First-principles data

Q: What does ωB97M-V/SMD//B3LYP-D4 give for the aqueous cleavage of the Si-O bond of Si(C(CH3)3)(CH3)2-OSiH3 (a cluster model of a silylated oxide or low-k film) by HF2⁻ (direct reaction in 1 M etchant without forming an adduct, 3 extra explicit solvent waters) (remark: this method missed its lab check)?
A: The ΔG of the reactant complex vs. separated reactants (25 °C) is 27.2 kJ mol⁻¹, the activation free energy with respect to the isolated reactants at 25 °C (Si–O scission with Si–F formation and H transfer) is 97.1 kJ mol⁻¹ and the free energy of the product complex with respect to the isolated reactants at 25 °C is 26.2 kJ mol⁻¹.

Q: What does PBE0-D3(BJ)/SMD//B3LYP-D4 give for the aqueous oxidation of the Si-Sb bond of SiH2(OH)-SbH2 (a cluster model of antimony-doped silicon) by H2O2 with HF (one-step oxidation mechanism, with 3 additional explicit waters, etchant as a preformed complex at 1 M) (remark: this method missed its lab check)?
A: The ΔG of the reactant complex vs. separated reactants (25 °C) is 11.6 kJ mol⁻¹, the free-energy barrier relative to infinitely separated reactants, Si-O forms, Sb-O forms, Si-Sb breaks, O-O breaks, 3 H transfers, 25 °C is 81.0 kJ mol⁻¹ and the free energy of the product complex with respect to the isolated reactants at 25 °C is -410.3 kJ mol⁻¹.

Task: estimate the ωB97M-V/SMD//B3LYP-D4 result for cleavage of the aluminum-nitrogen (Al-N) bond of the AlN model cluster Al(OH)2(H2O)-NHAl(OH)2(H2O) by H2O2 in water, the O-O bond of H2O2 remaining whole (explicit solvation by 3 further H2O, 1 mol dm⁻³ etchant, mechanism in which the metal first coordinates the new ligand) (remark: this method missed its lab check; includes the metal's uptake of water; the metal may hold too few waters; forms with a further bridge, which can be much lower, were left out).
Answer: ΔG of the reactant complex vs. separated reactants (25 °C) -12.7 kJ mol⁻¹, ΔG(separated reactants → TS1) for Al-O formation with 2 H transfers at 25 °C 31.3 kJ mol⁻¹, free energy at 25 °C of the intermediate with the bond unbroken and a new non-aqua ligand on the metal centre, relative to the isolated reactants -2.2 kJ mol⁻¹, Gibbs free energy of TS2 (Al–N bond cleavage with H transfer) relative to the separated reactants at 25 °C 54.6 kJ mol⁻¹ and free energy of the product complex with respect to the isolated reactants at 25 °C -46.6 kJ mol⁻¹

Task: estimate the ωB97M-V/C-PCM//B3LYP-D4 result for HF-induced splitting of SiH2(GeH3)-GeH3 (SiGe model cluster) at its Si–Ge bond under aqueous conditions (no extra explicit waters, [etchant] = 1 mol/L, direct path with no adduct formed) (remark: this method missed its lab check).
Answer: ΔG of the reactant complex vs. separated reactants (25 °C) 27.6 kJ mol⁻¹, activation free energy with respect to the isolated reactants at 25 °C (Si–Ge scission with Si–F formation and H transfer) 199.8 kJ mol⁻¹ and free energy of the product complex with respect to the isolated reactants at 25 °C -69.5 kJ mol⁻¹

Task: estimate the PBE0-D3(BJ)/SMD//B3LYP-D4 result for aqueous-phase F⁻-induced B–O cleavage of the borosilicate glass model B(OH)2–OSi(OH)3 (no added explicit waters, c(etchant) = 1 mol dm⁻³, via an associative pathway) (remark: this method missed its lab check; with so few waters the separated reactants lie too high, so the etchant seems too reactive).
Answer: ΔG of the reactant complex vs. separated reactants (25 °C) -67.8 kJ mol⁻¹, ΔG‡(TS1) vs. separated reactants (B–F formation, 25 °C) -27.0 kJ mol⁻¹, Gibbs energy of the addition intermediate at 25 °C measured from the isolated reactants -67.5 kJ mol⁻¹, Gibbs energy at 25 °C of the second transition state, where the boron–oxygen bond breaks, referenced to infinitely separated reactants 17.2 kJ mol⁻¹ and free energy of the product complex with respect to the isolated reactants at 25 °C -36.5 kJ mol⁻¹

Task: estimate the ωB97M-V/C-PCM//B3LYP-D4 result for Ge–Ge bond scission in GeH(GeH3)2-GeH3 (Ge cluster model) by aqueous OH⁻ in the presence of N(CH3)4⁺ (3 additional explicit water molecules, 1 M preassociated etchant, direct pathway without adduct formation) (remark: this method missed its lab check).
Answer: ΔG of the reactant complex vs. separated reactants (25 °C) 44.1 kJ mol⁻¹, ΔG(INT) relative to isolated reactants (bond cleaved, new group on central atom, T = 25 °C) 76.1 kJ mol⁻¹, relative Gibbs energy of TS2 (hydrogen transfer, 25 °C, separated reactants as zero) 97.2 kJ mol⁻¹ and free energy of the product complex with respect to the isolated reactants at 25 °C 48.8 kJ mol⁻¹

Task: estimate the PBE0-D3(BJ)/SMD//B3LYP-D4 result for N(CH3)4⁺-assisted Si–Ge cleavage by aqueous OH⁻ in the SiH(GeH3)(OH)-GeH3 model of SiGe (associative mechanism, 3 additional explicit waters, preformed etchant complex at 1 mol/L) (remark: this method missed its lab check).
Answer: ΔG of the reactant complex vs. separated reactants (25 °C) -24.6 kJ mol⁻¹, ΔG‡(TS1) vs. separated reactants (Si–O formation, 25 °C) 40.4 kJ mol⁻¹, relative Gibbs energy of intermediate 1 (adduct, 25 °C, separated reactants = 0) 5.1 kJ mol⁻¹, G(INT2) − G(separated reactants) at 25 °C (bond broken, new group on the center) -27.5 kJ mol⁻¹, G(TS3, H transfer) − G(isolated reactants) at 25 °C -18.6 kJ mol⁻¹ and free energy of the product complex with respect to the isolated reactants at 25 °C -78.6 kJ mol⁻¹

Task: estimate the r2SCAN-D4/SMD//B3LYP-D4 result for the aqueous WO2(OH)-OWO2OH + HF2⁻ reaction (W–O cleavage, WO3 cluster model) (explicit solvation by 6 further H2O, 1 mol dm⁻³ etchant, mechanism in which the metal first coordinates the new ligand) (remark: this method missed its lab check; includes the metal's uptake of water; the metal may hold too few waters; forms with a further bridge, which can be much lower, were left out).
Answer: ΔG of the reactant complex vs. separated reactants (25 °C) -77.1 kJ mol⁻¹, Gibbs free energy of the first transition state (W-F bond formation and H transfer) relative to the separated reactants at 25 °C -60.1 kJ mol⁻¹, G_rel of the 1st intermediate (intact bond, new metal-bound group other than H2O, T = 25 °C, referenced to separated reactants) -93.1 kJ mol⁻¹, Gibbs energy change from the separated reactants to transition state 2 (formation of the W–F bond accompanied by hydrogen transfer) at 25 °C -73.9 kJ mol⁻¹, ΔG of the second intermediate vs. separated reactants (bond intact, new ligand other than H2O on the metal, 25 °C) -110.0 kJ mol⁻¹ and Gibbs free energy of TS3 (W-O bond cleavage) relative to the separated reactants at 25 °C -56.1 kJ mol⁻¹

Q: What does ωB97M-V/C-PCM//B3LYP-D4 give for the aqueous cleavage of the Si-N bond of SiF3-N(SiH3)2 (a cluster model of silicon nitride) by H3PO4 (6 further explicit waters, etchant at 1 mol/L, associative path) (remark: this method missed its lab check)?
A: The ΔG of the reactant complex vs. separated reactants (25 °C) is 38.8 kJ mol⁻¹, the Gibbs free energy of the first transition state (Si-O bond formation and H transfer) relative to the separated reactants at 25 °C is 42.3 kJ mol⁻¹, the relative Gibbs energy of intermediate 1 (adduct, 25 °C, separated reactants = 0) is 28.2 kJ mol⁻¹, the relative Gibbs energy of TS2 (hydrogen transfer, 25 °C, separated reactants as zero) is 48.7 kJ mol⁻¹, the Gibbs free energy of the second intermediate (adduct) relative to the separated reactants at 25 °C is 21.8 kJ mol⁻¹ and the Gibbs free energy of TS3 (Si-N bond cleavage) relative to the separated reactants at 25 °C is 50.8 kJ mol⁻¹.

Q: What does ωB97M-V/C-PCM//B3LYP-D4 give for the cleavage of the Si–Si bond in the Si cluster model Si(OH)3-Si(SiH3)3 by aqueous F⁻ (explicit solvation by 3 further H2O, 1 mol dm⁻³ etchant, by an associative mechanism) (remark: this method missed its lab check)?
A: The ΔG of the reactant complex vs. separated reactants (25 °C) is 5.7 kJ mol⁻¹, the ΔG‡(TS1) vs. separated reactants (Si–F formation, 25 °C) is 39.4 kJ mol⁻¹, the relative Gibbs energy of intermediate 1 (adduct, 25 °C, separated reactants = 0) is 18.0 kJ mol⁻¹, the G(INT2) − G(separated reactants) at 25 °C (bond broken, new group on the center) is -23.3 kJ mol⁻¹, the G(TS3, H transfer) − G(isolated reactants) at 25 °C is 0.8 kJ mol⁻¹ and the free energy of the product complex with respect to the isolated reactants at 25 °C is -67.1 kJ mol⁻¹.

Task: estimate the LC-ωPBE-D3(BJ)/SMD//B3LYP-D4 result for the aqueous cleavage of the Ge-H bond of GeH2(SiH3)-H (a cluster model of SiGe) by NH2O⁻ (3 further explicit waters, etchant at 1 mol/L, associative path) (remark: this method missed its lab check).
Answer: ΔG of the reactant complex vs. separated reactants (25 °C) 29.4 kJ mol⁻¹, Gibbs energy of the addition intermediate at 25 °C measured from the isolated reactants 86.4 kJ mol⁻¹, ΔG(TS2, Ge–H cleavage + H transfer) vs. separated reactants at 25 °C 127.3 kJ mol⁻¹ and free energy of the product complex with respect to the isolated reactants at 25 °C 31.0 kJ mol⁻¹

Task: estimate the r2SCAN-D4/SMD//B3LYP-D4 result for SiH(CH3)2-OSiH3 (cluster model of a silylated oxide or low-k film) undergoing Si-O bond cleavage in water by HF with H3O⁺ (3 additional explicit water molecules, 1 M preassociated etchant, direct pathway without adduct formation) (remark: this method missed its lab check).
Answer: ΔG of the reactant complex vs. separated reactants (25 °C) 30.0 kJ mol⁻¹, Gibbs free energy of the transition state (Si–F formation, Si–O cleavage, 2 H transfers) relative to the separated reactants at 25 °C 71.5 kJ mol⁻¹ and free energy of the product complex with respect to the isolated reactants at 25 °C 17.9 kJ mol⁻¹

Q: What does ωB97M-V/SMD//B3LYP-D4 give for Si(OH)3-OSi(CH3)3 (cluster model of a silylated oxide or low-k film) undergoing Si-O bond cleavage in water by HF with H3O⁺ (associative mechanism, 3 additional explicit waters, preformed etchant complex at 1 mol/L) (remark: this method missed its lab check)?
A: The ΔG of the reactant complex vs. separated reactants (25 °C) is 19.4 kJ mol⁻¹, the ΔG(separated reactants → TS1) for Si-F formation with 3 H transfers at 25 °C is 65.0 kJ mol⁻¹, the relative Gibbs energy of intermediate 1 (adduct, 25 °C, separated reactants = 0) is 24.0 kJ mol⁻¹, the relative Gibbs energy of TS2 (hydrogen transfer, 25 °C, separated reactants as zero) is 40.0 kJ mol⁻¹, the Gibbs free energy of the second intermediate (adduct) relative to the separated reactants at 25 °C is 30.1 kJ mol⁻¹ and the G(TS3, H transfer) − G(isolated reactants) at 25 °C is 34.1 kJ mol⁻¹.

Task: estimate the r2SCAN-D4/SMD//B3LYP-D4 result for aqueous F⁻-induced Si–Si bond cleavage in SiH3–SiH3, a cluster model for silicon (explicit solvation by 6 further H2O, 1 mol dm⁻³ etchant, by an associative mechanism) (remark: this method missed its lab check).
Answer: ΔG of the reactant complex vs. separated reactants (25 °C) 22.0 kJ mol⁻¹, ΔG‡(TS1) vs. separated reactants (Si–F formation, 25 °C) 62.7 kJ mol⁻¹, relative Gibbs energy of intermediate 1 (adduct, 25 °C, separated reactants = 0) 54.5 kJ mol⁻¹, G(INT2) − G(separated reactants) at 25 °C (bond broken, new group on the center) 90.5 kJ mol⁻¹, Gibbs free energy change ΔG from the free reactants to the 3rd intermediate (bond broken, central atom bearing a new group) at 25 °C 86.1 kJ mol⁻¹ and free energy of the product complex with respect to the isolated reactants at 25 °C -33.5 kJ mol⁻¹

Task: estimate the LC-ωPBE-D3(BJ)/SMD//B3LYP-D4 result for aqueous-phase Si–N bond breaking by HF in silicon nitride modeled by the Si(OH)3-NHSi(NH2)3 cluster (explicit solvation by 3 further H2O, 1 mol dm⁻³ etchant, by an associative mechanism) (remark: this method missed its lab check).
Answer: ΔG of the reactant complex vs. separated reactants (25 °C) -17.4 kJ mol⁻¹, ΔG‡(TS1) vs. separated reactants (Si–F formation, 25 °C) 35.4 kJ mol⁻¹, Gibbs energy of the addition intermediate at 25 °C measured from the isolated reactants -12.6 kJ mol⁻¹, Gibbs energy at 25 °C of the second transition state, where the silicon–nitrogen bond breaks, referenced to infinitely separated reactants -3.6 kJ mol⁻¹ and free energy of the product complex with respect to the isolated reactants at 25 °C -33.0 kJ mol⁻¹

Task: estimate the ωB97M-V/SMD//B3LYP-D4 result for the breaking of the gallium–oxygen bond by H3PO4 in water in the Ga(OH)2(H2O)–OSn(OH)3 cluster model of indium, gallium, zinc or tin oxide (for example IGZO or ITO) (explicit solvation by 3 further H2O, 1 mol dm⁻³ etchant, mechanism in which the metal first coordinates the new ligand) (remark: this method missed its lab check; includes the metal's uptake of water; the metal may hold too few waters; forms with a further bridge, which can be much lower, were left out).
Answer: ΔG of the reactant complex vs. separated reactants (25 °C) -85.8 kJ mol⁻¹ and free energy of the product complex with respect to the isolated reactants at 25 °C -82.4 kJ mol⁻¹